HSE06 run on Ti8AlS9 (space group R3m), two solute atoms near each other finished: density of states within about 0.4 eV of the Fermi level = 0.224 states/eV per atom
r²SCAN run on Ta2CrB6 (space group P6/mmm) finished: density of states within about 0.4 eV of the Fermi level = 0.230 states/eV per atom, spin polarisation near the Fermi level = 4.25 %, largest spin moment on one atom = 2.515 μB
r²SCAN run on VRuCoSi3 (space group R3m), neutral native vanadium interstitial, supercell of 24 atoms finished: density of states within about 0.4 eV of the Fermi level = 0.451 states/eV per atom
HSE12 run on Ir2PdSi2 (space group P4/mbm), neutral vacancy on the iridium sublattice (V_Ir), supercell of 40 atoms finished: density of states within about 0.4 eV of the Fermi level = 0.240 states/eV per atom
r2SCAN+D3(BJ) run on 1T-silicon ditelluride, tellurium-site arsenic (As_Te), on 1 of 36 sublattice sites (remark: doubtful) finished: density of states within about 0.4 eV of the Fermi level = 0.354 states/eV per atom
r²SCAN run on BaSrZrTaO6 (space group F-43m) finished: density of states within about 0.4 eV of the Fermi level = 0.193 states/eV per atom, shear modulus (Hill average) = 90.82 GPa, Young's modulus (Hill average) = 233.0 GPa, Poisson's ratio (Hill average) = 0.283, longitudinal speed of sound in a polycrystal = 6.528 km/s, transverse speed of sound in a polycrystal = 3.591 km/s
PBEsol run on Fe3PtPdNi3 (space group P4mm) finished: density of states within about 0.4 eV of the Fermi level = 1.003 states/eV per atom, spin polarisation near the Fermi level = -42.86 %, largest spin moment on one atom = 2.932 μB
rev-vdW-DF2+U run on Mo3VS6Se2 (space group P3m1), neutral O interstitial, 36-atom cell (remark: doubtful: the cells may differ in a second way, such as a distortion that only some of them made, so their differences needn't come from the stated change) finished: density of states within about 0.4 eV of the Fermi level = 0.122 states/eV per atom, spin polarisation near the Fermi level = 1.62 %, net spin moment of the cell = 3.182 μB, largest spin moment on one atom = 1.145 μB
r2SCAN+SOC run on Ba5Pd2Bi (space group Fmmm), neutral vacancy on the barium sublattice (V_Ba) (14-fold site), supercell of 32 atoms (remark: doubtful: the average over energy may be far from the value at the Fermi level itself, and can even change the other way) finished: density of states within about 0.4 eV of the Fermi level = 0.781 states/eV per atom
PBEsol run on B2 VRu, vanadium-site chromium (Cr_V), on 1 of 16 sublattice sites finished: density of states within about 0.4 eV of the Fermi level = 1.375 states/eV per atom, spin polarisation near the Fermi level = 6.69 %, net spin moment of the cell = 4.656 μB, largest spin moment on one atom = 2.479 μB
MS1 run on ZrNbCN (space group Pmm2), neutral vacancy on the niobium sublattice (V_Nb) (next to 4 C and 2 N), supercell of 32 atoms finished: density of states within about 0.4 eV of the Fermi level = 0.290 states/eV per atom
r²SCAN run on ThFe2Ge2 (space group I4/mmm), Bi substituting for Ge, 1 in 10 finished: density of states within about 0.4 eV of the Fermi level = 0.687 states/eV per atom
optB88-vdW run on Zr4NbC5 (space group R-3m), neutral Zr vacancy (site 1 of 2), 30-atom cell finished: density of states within about 0.4 eV of the Fermi level = 0.258 states/eV per atom
r²SCAN run on beta-NiMn, nickel-site bismuth (Bi_Ni), with 6.25% bismuth finished: density of states within about 0.4 eV of the Fermi level = 0.510 states/eV per atom, spin polarisation near the Fermi level = -39.41 %, net spin moment of the cell = 75.49 μB, largest spin moment on one atom = 3.902 μB
HSE06 run on Sr2Ag3In6 (space group P-62m) finished: density of states within about 0.4 eV of the Fermi level = 0.333 states/eV per atom
BEEF-vdW run on IrNi2Ge (space group P4/mmm), neutral Ni vacancy, 32-atom cell finished: density of states within about 0.4 eV of the Fermi level = 0.933 states/eV per atom
r²SCAN run on alpha-MoB2 (space group P6/mmm), Al substituting for Mo, 1 in 8 finished: density of states within about 0.4 eV of the Fermi level = 0.407 states/eV per atom
r2SCAN+rVV10 run on Mg2RuCoSb2 (space group C2/c), cobalt-site copper (Cu_Co), on 1 of 4 sublattice sites finished: density of states within about 0.4 eV of the Fermi level = 0.479 states/eV per atom, spin polarisation near the Fermi level = 0.24 %, net spin moment of the cell = 3.048 μB, largest spin moment on one atom = 1.278 μB
HSE12s run on La2Au2Al (space group P4/mbm), neutral vacancy on the aluminum sublattice (V_Al), supercell of 30 atoms finished: density of states within about 0.4 eV of the Fermi level = 0.609 states/eV per atom
HSE06 run on Ca4Ag3AuPb8 (space group I-42m) finished: density of states within about 0.4 eV of the Fermi level = 0.394 states/eV per atom
TM run on TaNbAs2Se2 (space group C2/c) finished: density of states within about 0.4 eV of the Fermi level = 0.583 states/eV per atom
r²SCAN run on Co3Ni3In2 (space group Amm2) finished: density of states within about 0.4 eV of the Fermi level = 0.865 states/eV per atom, spin polarisation near the Fermi level = -55.41 %, largest spin moment on one atom = 1.892 μB
r2SCAN-L run on Y6TaO12 (space group R-3), oxygen-site sulfur (S_O) (next to 4 Y), with 8.33% sulfur finished: density of states within about 0.4 eV of the Fermi level = 0.179 states/eV per atom
TM run on La2Zn4GaAl3 (space group P-4m2), neutral vacancy on the lanthanum sublattice (V_La), supercell of 30 atoms finished: density of states within about 0.4 eV of the Fermi level = 0.365 states/eV per atom